Simulation summary

Task: estimate the r2SCAN meta-GGA result for the NbW3Mo2 (001) surface (Imma) (9.0 Å thick layer).
Answer: mean nearest-neighbor separation 2.674 Å, height difference between the highest and lowest nuclei in the film 6.810 Å and shortest interatomic distance d_min 2.643 Å

Q: What does r2SCAN meta-GGA give for the Zr6SnBi2 (10-10) surface (P-62m) (13.3 Å thick layer)?
A: The specific surface energy is 1.37 J/m2.

Q: What does r2SCAN meta-GGA give for a neutral W vacancy (next to 4 Mo and 4 W) in ordered W0.75Mo0.25 (P4/mmm) (32-atom simulation cell, W-rich chemical potentials) (remark: doubtful)?
A: The formation energy E_f is 3.58 eV.

Q: What does HISS give for V4Ru4Ni5 (I4/m)?
A: The calculated bandgap energy is 0.00 eV.

Q: What does HSEsol give for the CsAuC2 (110) surface (P4/mmm) (6.7 Å thick layer)?
A: The calculated bandgap energy is 2.98 eV.

Task: estimate the WC result for Y8ZnP3Te4 (R-3m).
Answer: N(E) within ~0.4 eV of EF 0.444 states/eV per atom

Task: estimate the HSE06 hybrid DFT result for Ca3IrSn3 (C2/m).
Answer: calculated bandgap energy 0.00 eV

Q: What does HISS give for the (100) surface of TaNb2Ru5 (Pbam) (10.8 Å film)?
A: The vacuum work function is 4.03 eV.

Q: What does PBEsol+D3(BJ) give for an ultrathin sheet of ordered GaTe0.5Se0.5 (C2/m) (thickness of 2 layers)?
A: The electron effective mass m* is 0.18 m0.

Q: What does r2SCAN+D3(BJ) give for Sc7TaPt2Pd4Zn2 (R3m) (far pair) (remark: doubtful: the cells may differ in a second way, such as a distortion that only some of them made, so their differences needn't come from the stated change)?
A: The pair binding energy (negative = bound) is -0.466 eV.

Task: estimate the rev-vdW-DF2 result for the orthorhombic NiGe (100) surface (10.6 Å thick layer) (remark: doubtful: it includes the strain energy of another functional's geometry).
Answer: specific surface energy 1.97 J/m2

Task: estimate the r2SCAN meta-GGA result for V3Pd2 (I4/mmm).
Answer: lattice constant a 2.977 Å and cell parameter along the c axis 15.68 Å